inverse spinel magnesium orthotitanate (#74) by DD-r2SCANH => calculated lowest direct bandgap 5.430 eV